Calculated properties

the gas-phase dissociative electron attachment e⁻ + MgCl(OtBu) → MgCl⁻ + OtBu by CCSD(T)//ωB97X-D3(BJ) (remark: not checked against measurements) → thermochemical threshold at 0 K 2.71 eV
W(CH3)6(g) + 12 O3(g) → W(s) + 6 CO2(g) + 9 H2(g) + 12 O2(g) by optB88-vdW//rev-vdW-DF2 (remark: this method missed its lab check, putting depositions too far uphill) → reaction energy from total electronic energies -40.76 eV, ΔrG at 200 °C, pi = 1 bar for every gas -50.47 eV, ΔrG at 300 °C, pi = 1 bar for every gas -52.24 eV, ΔrG at 400 °C, pi = 1 bar for every gas -53.99 eV
ZnF2(110) surface with one added formula unit of ZnF2, reaction Zn* + 2 F* + PMe3(g) → ZnF2(PMe3)(g) at the added Zn atom (originally bonded to 5 F), surface unit cell of 1.65 nm² by HSE06-D3(BJ)//r²SCAN+rVV10 (remark: not checked against measurements) → ΔE_overall per atom removed 1.09 eV
vacant O site near the junction of GeO2 with the (001) surface of Ge, in a-GeO2 0.4 Å from interface 1, at a site bound to 2 Ge, Fermi energy at the Ge valence-band edge, against the isolated O2 molecule by r2SCAN meta-GGA (remark: one site in one model; not checked against measurements) → formation energy (q = +1) 4.02 eV, formation energy (q = 0) 3.39 eV, formation energy (q = -1) 4.03 eV, formation energy (q = -2) 4.39 eV
amorphous Ga-Zn oxide (Ga:Zn = 1:5), O atom (bonded to 1 Ga and 3 Zn; 2.81 Å from the defect) at an O vacancy with one H 2.1 Å away (charge -1; as H on metal; the missing O was bonded to 1 Ga and 2 Zn; the metals nearest to the vacant site are Ga at 1.4 Å, Zn at 1.7 Å, Zn at 1.7 Å, Zn at 2.9 Å and Ga at 3.2 Å) by r2SCAN meta-GGA (remark: such values missed their lab check; a learned potential made the glass; metals trap two of the electrons, and in HSE06 such forms are almost never as stable as charge +1) → ¹⁷O QCC (C_Q) -2.66 MHz, EFG asymmetry parameter η 0.69
the reaction Mo((CH3)3CN)2Cl2* → Mo(CH3C(CH2)(CH3)N)((CH3)3CN)Cl2* + H* on Mo(110) precovered with 11.4 O per nm², 1.75 nm² cell by harmonic transition-state theory on RPBE//rev-vdW-DF2 (remark: the layer rearranges into a higher form than its reference, and a lower one may exist; it may split as it lands; the layer has a lower arrangement that the search missed; the barrier may be too high, as the path starts above the reactants' lowest state; may be too fast, as any rise to the separated fragments isn't counted; the reactant is unbound in this method, so this means little) → log10(k1/s⁻¹), forward step, T = 200 °C -5.0, log10(k1/s⁻¹), forward step, T = 300 °C -1.7, log10(k1/s⁻¹), forward step, T = 400 °C 0.6
beta-Si3N4, osmium incorporated on the silicon sublattice (Os_Si), charge +1, spin 1/2, about Cs symmetry, nucleus: N with 2 Si at 1.75 Å and 1 Os at 1.96 Å, 1.96 Å from the atom with the most spin by HSE06 hybrid DFT → spin-up minus spin-down p occupation in the atom's PAW sphere 0.003 electrons
Al vacancy near the interface of Si3N4 on polar Al0.25Ga0.75N surfaces, 3.9 Å into Al0.25Ga0.75N from interface 2, N-polarity (000-1) face of Al0.25Ga0.75N touching Si3N4, 4 bonds to N by HSE06 hybrid DFT (remark: one site in one model) → net spin moment, q = -1 2 μB, shortest N···N separation across the vacancy, charge state -1 3.49 Å, largest Hirshfeld atomic magnetic moment, on N, in charge state -1 0.74 μB
the reaction Cu(acac)* → Cu* + acac* on Al/Cu-terminated θ-CuAl2(101), acac: acetylacetonate by optB88-vdW//rev-vdW-DF2 (remark: the same calculation in rev-vdW-DF2 missed its lab check; the surface itself rearranges; no saddle, as the path falls straight to the products; the top lies below the separated reactants or products) → energy barrier of the proposed pathway from the adsorbed reactant -0.10 eV
reaction SiH4* + Cl* → SiH3* + HCl* on Si-terminated PtSi(011) (axes b < a < c) precovered with 6.3 Cl per nm², 1.58 nm² surface supercell by rev-vdW-DF2 (remark: this method missed its lab check on clean surfaces' barriers; the surface itself rearranges; only an estimate, as no saddle converged) → Ea,rev (from separately adsorbed products) 0.80 eV
beta-Ga2O3 (space group No. 12), germanium–carbon complex (Ge_Ga–C_O), charge 0, spin 1/2, on the Ga site with 4 O at a mean 1.84 Å and the O site with 3 Ga at a mean 1.87 Å, about C1 symmetry, nucleus: Ga with 1 C at 1.93 Å and 5 O at 1.97 to 2.20 Å, 1.93 Å from the atom with the most spin by DD-PBE0 on HSE06 geometries (remark: the isotropic part lacks core polarization) → ⁶⁹Ga isotropic hyperfine coupling -193 MHz, axial hyperfine coupling constant b of ⁶⁹Ga (with A∥ = a + 2b) 4.71 MHz
a bilayer of GaSe-type Ga2SeTe (Se-Ga-Ga-Te from the bottom) in AbbA AbbA stacking, sites lettered from the bottom, anions in capitals by HSE06-D3(BJ) on r²SCAN+rVV10 geometries (remark: not checked against measurements) → electrostatic potential step Δφ across the slab (vacuum above minus below) 691.7 mV
Pd (space group No. 225), migration of the bromine interstitial by r²SCAN + harmonic transition-state theory (remark: not checked against measurements; run without spin, though r2SCAN would give the crystal moments; the small cell strains the interstitial, raising its energy; the small cell strains the saddle, raising its energy; the barrier differs much at the rougher settings that chose the path; most of the impurity would be trapped at vacancies, so a measured diffusivity would be lower) → log10 diffusivity (m²/s, T = 100 °C) -11.6, log10 diffusivity (m²/s, T = 400 °C) -9.0, log10 diffusivity (m²/s, T = 800 °C) -7.8, activation energy for diffusion from the Arrhenius slope at 400 °C 0.43 eV, log10 D0 (D0 in m²/s, T = 400 °C) -5.8
ordered Hf0.5Zr0.5O2 (space group No. 7), tantalum–lanthanum complex (Ta_Hf–La_Hf), polar orthorhombic, layer-by-layer Hf/Zr ordering on (001), defect charge +1, total spin 1/2, defect point group ≈ C1 by PBEsol on HSE06 geometries (remark: a lower, rearranged state exists) → total hafnium spin population -0.01 electrons, total lanthanum spin population 0.04 electrons, total oxygen spin population 0.98 electrons, total tantalum spin population 0.00 electrons, total zirconium spin population 0.00 electrons
gas-phase reaction RhF5I + HI → RhF4I2 + HF by ωB97M-V//ωB97X-D3(BJ) (remark: this method missed its lab check on transition metals' reaction enthalpies; spin-contaminated; a ground state's spin is unsure; a species has a lower, rearranged form) → ΔrH(298 K) -175.6 kJ mol⁻¹, Gibbs free energy of reaction at 100 °C and 1 bar -176.4 kJ mol⁻¹, Gibbs free energy of reaction at 200 °C and 1 bar -176.2 kJ mol⁻¹, Gibbs free energy of reaction at 300 °C and 1 bar -175.8 kJ mol⁻¹, Gibbs free energy of reaction at 400 °C and 1 bar -175.5 kJ mol⁻¹
PtCoO2 delafossite by GGA-PBEsol (remark: not checked against measurements) → ballistic conductance per unit area across the (0001) plane 0.00959 ×10¹⁵ S/m², ballistic conductance per unit area across the (10-10) plane 0.447 ×10¹⁵ S/m², ballistic conductance per unit area across the (11-20) plane 0.480 ×10¹⁵ S/m², ballistic conductance per unit area across the (10-11) plane 0.443 ×10¹⁵ S/m², orientation-averaged ballistic conductance per unit area 0.364 ×10¹⁵ S/m²
gas-phase dissociation NbF4(OtBu)⁺ (in loosely held pieces) → NbF3(OtBu) + F⁺ by ωB97M-V//ωB97X-D3(BJ) (remark: not checked against measurements) → dissociation energy (T = 0 K) 13.24 eV
amorphous indium zinc oxide with an atomic In:Zn ratio of 2:1, O atom (bonded to 2 In and 2 Zn at 1.90 to 2.25 Å), quenched sample no. 7, free of defects by r2SCAN meta-GGA (remark: such values missed their lab check; a learned potential made the glass) → ¹⁷O QCC (C_Q) 1.75 MHz, EFG asymmetry parameter η 0.23
splitting of Si2H6* into 2 SiH3* on the ruthenium (0001) facet bearing an acetylacetonate (acac) adlayer of 2.5 ligands per nm², 1.59 nm² cell, acac: acetylacetonate by optB88-vdW//rev-vdW-DF2 (remark: the same calculation in rev-vdW-DF2 missed its lab check on clean surfaces' barriers) → Ea,rev (from separately adsorbed products) 0.77 eV
bare (111)-oriented Ir, band of the C-H stretch of CH bonded to two C and Co (5 modes per cell) at the reacting site after the step CoCp(CO)2 → Co(C5H5)(CO)* + CO*, 1.0 nm² supercell by rev-vdW-DF2 (remark: not checked against measurements; the product may have lower forms) → surface-normal component of the infrared intensity per cell 0.2 km/mol
metal-insulator-metal structure with Pt(111) electrodes and an amorphous ZrO2 dielectric, O atom (bonded to 3 Zr at 2.04 to 2.16 Å; 4.5 Å into the amorphous ZrO2 from the electrode's outer plane) in a stack by r2SCAN meta-GGA (remark: one small model of the interface) → O Bader charge (ground state) -1.27 e, number of extra electrons on the core-ionised atom in bands within approximately 1 eV of the Fermi level 0.00
A-La2O3, aluminum–aluminum complex (Al_La–Al_La), charge 0, Ci but nearly C2h symmetry, local vibrational mode: the highest of 7 by HSE06 at r²SCAN's lattice (remark: its lab check passed, but had no case like this) → wave number within the harmonic approximation 731 cm⁻¹
amorphous multicomponent oxide with In, Ga and Zn cations in a mole ratio of 1:4:1, In atom (with a share of the trapped electrons; neighbours O at 2.05, 2.14, 2.34 and 2.41 Å; nearest metal Ga at 2.78 Å; 1.84 Å from the defect) at an O vacancy (charge 0; the missing O was bonded to 3 In and 1 Ga; nearest metals Ga at 1.6 Å, In at 1.8 Å, In at 2.6 Å, In at 2.7 Å and Ga at 3.2 Å) by r2SCAN meta-GGA (remark: such values missed their lab check, which had only other elements; a learned potential made the glass; the sign means little, as η is near 1) → ¹¹⁵In NQCC (C_Q) -169 MHz, EFG asymmetry parameter η 0.90
vacuum-separated HfO2 (001) slab containing 6 cation layers and constructed from the monoclinic structure (space group P21/c), (2×1) slab cell, clean, 1 Be-for-Hf substitution and 1 V_O per 53 Å² surface unit cell, dopants in the surface cation plane by one-shot HSE06 on r²SCAN+rVV10 orbitals and geometries (remark: the same calculation in r2SCAN+rVV10 missed its lab check; the doped film is only metastable with the dopants in the middle) → Be segregation energy relative to the film center, negative when favorable -2.055 eV per Be
perovskite BaZrO3 with 1 N for O and 1 F for O in 8 formula units, lowest arrangement found, stress-free, space group Pmm2, pseudocubic axes a ≤ b ≤ c by DFT-LDA (remark: the same calculation in PBEsol on the r2SCAN+rVV10 structure missed its lab check; its symmetry isn't settled) → optical dielectric constant along the a axis 4.92, ε∞ along b 4.99, ε^∞_cc 4.95
short-circuited W(110)/ZrO2(001)/W(110) capacitor with a polar Pca2_1 film, 8 cation planes thick, bcc W strained to fit the film, abrupt single-domain model, polarization counted from cubic fluorite, with 1/2 F added for each outermost cation at its top interface by LDA on r²SCAN+rVV10 geometries (remark: not checked against measurements) → ΔΦBn (mean of top and bottom interfaces, up minus down polarization) 0.07 eV, energy asymmetry between the polar states, E(Pup) − E(P_down) -0.08 J/m^2
hydrogen-terminated diamond(111) with one H per top C atom, Si atom (in C3H9Si; bonded to 3 C, and to C of the surface) of the adsorbed product of the step C-H* + SiMe3(NMe2) → C-SiMe3* + HNMe2, coverage 1.14 × 10¹⁴ cm⁻² by r²SCAN+rVV10 (remark: the product may have lower forms) → d_Si-C 1.90 Å, silicon–carbon bond distance to the surface 2.06 Å, z coordinate relative to the highest non-hydrogen atom of the slab without adsorbate 2.2 Å
WC (space group No. 187), vacancy-mediated migration of germanium, substituting for W, as a complex with a vacant W site by r2SCAN meta-GGA (remark: this method missed its lab check) → Q at fixed vacancy concentration 2.59 eV
beta-YF3, calcium incorporated on the yttrium sublattice (Ca_Y) by r²SCAN with HSE06 band edges + a polaron self-interaction correction (remark: this method missed its lab check on levels) → ZPL position for electron capture by a center of charge 0 8.07 eV, dFC (electron capture, initial charge state 0) 2.67 eV, average phonon energy for electron capture in charge state 0 54 meV, Huang–Rhys factor (lower bound) for electron capture in the 0 charge state 49.2, classical energy barrier to non-radiative electron capture by the defect in charge state 0 2.74 eV, emission FWHM at 300 K for electron capture in charge state 0 1.01 eV
adsorbate-free Co (0001) facet, N atom (in C2H6N; bonded to 2 C, and to 2 Co of the surface) of the adsorbed product of the step Ti(NMe2)4 → Ti(NMe2)3* + NMe2*, coverage 1.19 × 10¹⁴ cm⁻² by RPBE ΔSCF on r²SCAN+rVV10 geometries (remark: its lab check passed, but had no case like this; the product may have lower forms) → binding energy of the N 1s photoemission line (zero at the Fermi level, calibrated using one measured line) 398.06 eV
aqueous species V(NO3)(H2O)5²⁺, capped trigonal prismatic, triplet, ligand bound by 2 O; ligand, in any protonation state: nitrate by ωB97M-V/SMD//B3LYP-D4 with no outer waters → q_IAO(V) 1.53 e, IAO charge on the NO3 ligand -0.54 e, mean IAO charge of the aqua ligands 0.20 e, most positive IAO partial charge among the hydrogen atoms 0.452 e, V spin population 1.99
formation of RhCl2 and GeH3Cl from RhCl3 and GeH3 via gas-phase abstraction by PBE0-D3(BJ)//ωB97X-D3(BJ) (remark: the same calculation in ωB97M-V missed its lab check on activation energies; a ground state's spin is unsure) → doublet-path TS enthalpy at 298 K, elementary step 1 of 2, from separated reactants -223.4 kJ mol⁻¹